single C atom inserted into amorphous TaC, mean over cells, no tunneling | PBEsol + harmonic transition-state theory on rescaled r2SCAN geometries and vibrations (remark: not checked against measurements; the glass itself settled at a site, which makes this unsure; a cell of the glass isn't fully settled; the settled glass's own saddles weren't calculated, which makes the barrier unsure; a most stable site has a host atom moved to another place, and a lower one may have been missed; the chain of hops may not join up in DFT; exchange with the host's own atoms wasn't searched, and may be easier; for H in metallic glasses such barriers are mostly above the measured ones; a learned potential made the glass; may be off by several orders of magnitude) | base-10 logarithm of the diffusivity in m²/s at 25 °C: -59.6 | base-10 logarithm of the diffusivity in m²/s at 100 °C: -49.0 | base-10 logarithm of the diffusivity in m²/s at 400 °C: -30.2
(001) elemental phosphorus surface in No. 64, black-phosphorus-type structure, axes a < c < b, 17.9 Å slab, with a stepped cut in a cell of 3.30 × 10.68 Å, for the outermost P atom | r2SCAN+rVV10 | QTAIM atomic charge: -0.01 e | nearest-neighbor P-P distance: 2.223 Å
antipolar orthorhombic Pbca ZrO2, clamped to the polar phase's (011) plane at -2% biaxial strain, in its own lowest orientation | DFT (LDA) (remark: not checked against measurements) | min(apc, bpc, cpc): 4.999 Å | pseudocubic lattice parameter bpc, with apc ≤ bpc ≤ cpc: 5.024 Å | max(apc, bpc, cpc): 5.109 Å
cubic Y2O3 in Ia-3, Bi on Y's site, on the Y site with 6 O neighbours at a mean 2.28 Å, net spin 1 μB at charge -3 and 0 μB at charge -4 | HISS (remark: one charge is never the lowest (negative U); it has rearranged away from the named sites; the same atoms are lower as another defect; such values missed their lab check) | optical ionization energy (vertical) for electron detrapping from charge -4: 1.64 eV
bilayer of H-MoSeTe (Se-Mo-Te from the bottom) on H-MoSeTe (Te-Mo-Se from the bottom) in AbA BcB stacking, sites lettered from the bottom, anions in capitals | optB86b-vdW (remark: not checked against measurements) | change in electrostatic potential from the bottom vacuum to the top vacuum: -72.5 mV | frequency of the shearing vibration between rigid layers: 17.1 cm-1 | rigid-layer compressional mode frequency: 28.1 cm-1 | valence band splitting at the K point (top two bands): 74 meV | interlayer electrostatic potential difference (top minus bottom, averaged over each layer's atoms): -70.6 mV
zircon-type ZrSiO4, Va_O–Va_O, charge -1, spin 1/2, about C2 symmetry, nucleus: O with 1 Si at 1.62 Å and 2 Zr at 2.13 to 2.26 Å, 3.96 Å from the atom with the most spin, mean of 2 alike | r2SCAN on HSE06 geometries (remark: this charge is never the stable one) | N↑ − N↓ in the atom's Voronoi cell: 0.019 electrons
Ga vacancy with 3 added H near the amorphous Al2O3/amorphous InGaZnO4 interface, 2.2 Å into the amorphous InGaZnO4 from interface 1 | DFT (r2SCAN) (remark: one site in one model; an unsure charge correction; the passivant doesn't stay bonded at the defect; the defect moves or rebonds away from this site; its depth differs with its charge; includes a wider rearrangement of the stack; not checked against measurements) | binding energy of 3 H atoms relative to separate interstitials 4.7 Å into amorphous InGaZnO4 (positive if bound), Fermi level in the middle of the amorphous InGaZnO4 band gap: 0.83 eV | binding energy (positive if bound) relative to 3 separate atoms of interstitial H 4.7 Å into the amorphous InGaZnO4, Fermi level at the CBM of amorphous InGaZnO4: 1.28 eV
α-cristobalite SiO2(101) with 4.9 single silanols per nm², reaction O-H* + O-ZrCl3* → (O)2ZrCl2* + HCl (later ligand exchange; following O-H* + ZrCl4 → O-ZrCl3* + HCl; the grafted Zr is bonded to one O and one OH of the surface), 1.63 nm² cell | transition-state theory on HSE06-D3(BJ)//r2SCAN+rVV10 (remark: r2SCAN+rVV10 missed its lab check on barriers; the products lie above the transition state) | decadic logarithm of the kinetic constant for passing over the barrier, k in s⁻¹, at 100 °C: 5.3 | decadic logarithm of the kinetic constant for passing over the barrier, k in s⁻¹, at 200 °C: 6.9 | decadic logarithm of the kinetic constant for passing over the barrier, k in s⁻¹, at 300 °C: 8.0 | decadic logarithm of the kinetic constant for passing over the barrier, k in s⁻¹, at 400 °C: 8.7
zero-bias (short-circuit) capacitor with Ru(0001) contacts on both sides of a P21/c HfO2(001) layer, 8 cation planes thick, clamped to the polar phase's lattice, twofold axis a along the polar phase's long axis, hcp Ru strained to fit the film, abrupt single-domain model | LDA on r2SCAN+rVV10 geometries (remark: not checked against measurements; the electrode is strained by up to 6.4%) | OOP electric field magnitude in the film: 0.0 MV/cm
non-crystalline Ga-Zn oxide of metal composition Ga:Zn = 5:1, O atom (neighbours Ga at 1.86 Å (which has 4 O), Ga at 1.92 Å (5 O), Zn at 2.09 Å (5 O), Ga at 2.20 Å (6 O)), defect-free, quenched sample 3, 1 eV broadening, energy scale calibrated to ZnO's measured peak | r2SCAN with a full core hole (remark: not checked against measurements; a learned potential made the glass) | O K-edge absorption intensity at the top of peak 1 of 4 (as a cross section): 1.17 Mb | maximum cross-section σ_max of O K-edge absorption peak 2 of 4: 0.80 Mb | photoabsorption cross-section σ at the 3rd of 4 O K-edge peaks: 0.81 Mb | oxygen K-edge X-ray absorption cross section at peak 4 of 4: 0.42 Mb
zinc-blende SiGe in No. 216, Ni_Si center, an ordered alloy, in its lowest form at each charge | hybrid DFT (HSE06) (remark: the same atoms are lower as another defect; the spin is unsure; not checked against measurements) | (+/0) level relative to the valence band maximum: 0.05 eV | shift per unit pressure of the (+1/0) defect level measured from the valence band edge, ET − EV: 2 meV/GPa | pressure derivative of the (+1/0) level depth below the conduction-band minimum: -20 meV/GPa
Sb-substituted 2H-WSe2 (P63/mmc, 1% of Se replaced, N_Sb = 3.2×10²⁰ cm⁻³), bulk layered crystal, periodic array of neutral dopants, at the undoped r2SCAN+rVV10 lattice, no spin-orbit coupling | r2SCAN on r2SCAN+rVV10 geometries (remark: not checked against measurements) | shift of the valence band maximum on doping, referenced to the host atomic cores: 0.035 eV | spectral weight retained by the valence band edge: 97 % | Sb share of the VB edge: 1.8 % | doping-induced conduction band edge shift (aligned at the host cores): 0.010 eV | Bloch spectral weight of the CB edge: 99 % | Sb contribution to the conduction band minimum: 0.3 %
Mo(100) with subsurface interstitial Cl, 1.3 Cl atoms/nm², most stable site 2.15 to 4.3 Å deep | rev-vdW-DF2 (remark: metastable, as a structure with a displaced host atom lies over 1 eV lower) | Cl vibrational frequency (lowest of three modes, frozen lattice): 217 cm-1 | median of the three chlorine vibration frequencies in the rigid-lattice approximation: 445 cm-1 | highest of three vibrational eigenfrequencies with only the Cl atom free to move: 470 cm-1
SiCH3 adsorbed on Sc/Si-terminated ScSi(010) (axes c < a < b) | optB88-vdW//rev-vdW-DF2 (remark: the same calculation in rev-vdW-DF2 missed its lab check) | formation energy referenced to gas-phase CH4, SiH4 and H2: -0.12 eV
phosphorus vacancy near the interface of Al2O3 with the In-terminated (001) surface of InP, 1.9 Å into the InP from interface 2, the lower cation-terminated (001) face of InP against Al2O3, at a site bonded to 4 In | TASK (remark: one site in one model; the defect moves or rebonds away from this site; includes a wider rearrangement of the stack; the same calculation in HSE06 missed its lab check) | defect transition level (+3/+1) above EV of InP: 0.85 eV | defect transition level (+1/0) above EV of InP: 1.75 eV
reactant complex (RC) for the ligand-exchange reaction SiH2ClCH3 + Al(CH3)3 → SiH2(CH3)2 + Al(CH3)2Cl in the gas phase, singlet | r2SCAN-D4//ωB97X-D3(BJ) (remark: not checked against measurements) | ΔH_298 with respect to the isolated reactants: -29.3 kJ mol⁻¹
amorphous In-Ga oxide (In:Ga = 1:5), Ga atom (bonded to 4 O; 3.98 Å from the defect) at an O vacancy holding one H (charge -1; as H on metal; the missing O was bonded to 1 In and 2 Ga; nearest metals Ga at 1.6 Å, In at 1.7 Å, Ga at 2.2 Å, Ga at 3.3 Å and In at 3.4 Å) | DFT (r2SCAN) (remark: such values missed their lab check; a learned potential made the glass; metals trap two of the electrons, and in HSE06 such forms are almost never as stable as charge +1; includes a lasting rearrangement of the glass) | ⁷¹Ga QCC (C_Q): -16.3 MHz | asymmetry parameter of the nuclear quadrupole interaction: 0.76
amorphous In-Ga-Zn oxide (In:Ga:Zn = 1:1:2), O atom (bonded to 1 In, 1 Ga and 1 Zn; 2.96 Å from the defect) at an O vacancy (charge +2; the missing O was bonded to 1 Ga and 2 Zn; nearest metals Zn at 2.4 Å, Zn at 2.5 Å, Ga at 3.0 Å, Zn at 3.1 Å and Ga at 3.3 Å) | HSE06 on r2SCAN geometries (remark: such values missed their lab check; a learned potential made the glass) | ¹⁷O QCC (C_Q): -4.06 MHz
hexagonal lanthanum sesquioxide in No. 164, Co_La center, net spin 4 μB at charge 0 and 3 μB at charge -1 | DFT (r2SCAN) (remark: the host also self-traps holes; such values missed their lab check) | 0 K emission peak width (FWHM) for capture of a VBM hole by the -1 charge state: 0.48 eV
ZrO2 (polar orthorhombic Pca2₁) doped with Mg on 6.25% of the cation sublattice and charge-balanced by vacancies on 3.12% of O sites, clamped to the polar phase's (001) plane at +2% biaxial strain, in its own lowest orientation, one quasi-random Zr30Mg2O62 cell | DFT-PBEsol (remark: not checked against measurements) | energy above the polar Pca2_1 film: -14.5 meV per formula unit
β-Si3N4(0001) with 6.0 NH2/nm² and 6.0 NH/nm², band of the antisymmetric Si-N stretch of NH bonded to two Si (the lower in wavenumber of 2 such; one mode per cell) at the reacting site after the step N-H* + Si(nPr)Cl3 → N-Si(nPr)Cl2* + HCl, 1.5 nm² cell | DFT-PBEsol (remark: not checked against measurements; the product may have lower forms; less sure, as it couples to atoms that were held) | IR intensity per cell with the field normal to the surface: 0.0 km/mol
non-crystalline Ga-Zn oxide of metal composition Ga:Zn = 1:2, O atom (bonded to 1 Ga and 3 Zn; 2.64 Å from the defect) at an O vacancy holding one H (charge -1; as H on metal; the missing O was bonded to 1 Ga and 3 Zn; nearest metals Zn at 1.3 Å, Ga at 1.7 Å, Zn at 2.0 Å, Zn at 2.1 Å and Zn at 3.2 Å) | DFT (r2SCAN) (remark: such values missed their lab check; a learned potential made the glass; it may ionize in a larger cell; metals trap two of the electrons, and in HSE06 such forms are almost never as stable as charge +1) | ¹⁷O QCC (C_Q): 2.57 MHz | asymmetry parameter of the nuclear quadrupole interaction: 0.65
intermediate in the aqueous oxidation of the Si-Ge bond of Si(OH)3-GeH3 (a cluster model of SiGe) by H2SO5, 3 further explicit waters, etchant at 1 mol/L, its parts already together, multistep oxidation; at this point: adduct | ωB97M-V/SMD//B3LYP-D4 | Si-Ge Wiberg bond order (bond to the leaving group): 0.86 | central Si atomic charge (IAO): 1.53 e | leaving-germanium IAO charge: 0.14 e
zinc-blende BP in F-43m, Au on B's site | hybrid DFT (HSE06) | r_min(Au–P), charge state q = +2: 2.23 Å | magnitude of the Au displacement from its lattice site for defect charge +2: 0.22 Å | r_min(Au–P), charge state q = +1: 2.23 Å | magnitude of the Au displacement from its lattice site for defect charge +1: 0.17 Å | r_min(Au–P), charge state q = 0: 2.24 Å | magnitude of the Au displacement from its lattice site for defect charge 0: 0.13 Å
a-SiOₓ (x = 1.75, Si40O70 model), reaction Si-O + HBr → Si-Br + H-O of one molecule with one Si-O bond, at one 1.63 Å bond picked for a low transition state, with the attacked Si bonded to 3 O and 1 Si, and the leaving O to 2 Si at an angle of 129° to the bond | transition-state theory on r2SCAN+rVV10 (remark: not checked against measurements; the glass is a bond-switching model; the highest of 2 saddles; rough, as the saddle's unstable mode wasn't resolved; no tunnelling or back reaction) | log10 of the pre-exponential factor in s⁻¹ at 25 °C, including the zero-point contribution: 9.6 | log10 of the first-order rate constant in s⁻¹ at 400 °C for a molecule adjacent to the bond: 2.7 | log10(r/s⁻¹) for the per-bond rate r at 400 °C and an equilibrium gas pressure of 1 bar: -1.0 | log10 of the pre-exponential factor in s⁻¹ at 400 °C, including the zero-point contribution: 10.3 | log10 of the first-order rate constant in s⁻¹ at 900 °C for a molecule adjacent to the bond: 6.1 | log10(r/s⁻¹) for the per-bond rate r at 900 °C and an equilibrium gas pressure of 1 bar: 1.4
dissociation of AlH(N(CH3)3)* into Al(N(CH3)3)* and H* on Al/Ru-terminated RuAl(110) | rev-vdW-DF2 | d(Al–H) at the transition state for the bond being cleaved: 2.44 Å | magnitude of the imaginary vibrational wavenumber at the saddle point, slab kept rigid: 342 cm-1 | q_Bader(ads) at the TS: 1.26 e | ZPE correction to the forward barrier: -0.04 eV
elementary step RuF5* → RuF4* + F* on C2H5-covered Ru(0001) with 4.9 preadsorbed C2H5 per nm², 1.02 nm² cell | harmonic transition-state theory on RPBE//rev-vdW-DF2 (remark: the layer has a lower arrangement that the search missed; the search may have missed a lower arrangement of the layer; any barrier to entering the layer is left out; may be too fast, as any rise to the separated fragments isn't counted; further bonds break past the saddle) | log10 of the reactive sticking probability at 300 °C, assuming no blocking by the layer: 0.0
Ba/Ta co-doped orthorhombic Pbcn ZrO2 with 6.25% Ba and 12.5% Ta on the cation sites, stress-free, one quasi-random Zr26Ta4Ba2O64 cell | r2SCAN+rVV10 (remark: not checked against measurements) | total energy relative to the ferroelectric orthorhombic phase (Pca21): 17.1 meV per formula unit
titanium monosilicide in No. 62, Ni interstitial migration, axes b < c < a | RPBE on r2SCAN geometries (remark: not checked against measurements) | migration energy along [010]: 1.95 eV | 3D migration barrier: 2.12 eV | solution energy at the highest saddle point, relative to bulk Ni: 3.32 eV
non-crystalline In-Zn oxide of metal composition In:Zn = 1:2, O atom (bonded to 2 In and 2 Zn at 2.01 to 2.23 Å), defect-free, quenched sample 4 | DFT (r2SCAN) (remark: such values missed their lab check; a learned potential made the glass) | ¹⁷O QCC (C_Q): -2.30 MHz | asymmetry parameter of the nuclear quadrupole interaction: 0.76
BCl3 adsorption on GaN(10-10) bearing Ga–NH2 and N–H terminations, one per top atom, coverage 1.01 per nm², intact | r2SCAN+rVV10 | Bader charge on the adsorbate (net, positive for electron loss): -0.06 e | shift in the local vacuum level above the surface upon adsorption: 1.34 eV
S-substituted ZrSi2(021) (Si-terminated, one Si → S, site depth 5.6 Å), axes c < a < b | rev-vdW-DF2 (remark: this method missed its lab check on pure metals) | energy to replace one silicon atom with sulfur, using gaseous H2S minus H2 as the source and solid silicon as the sink: -0.05 eV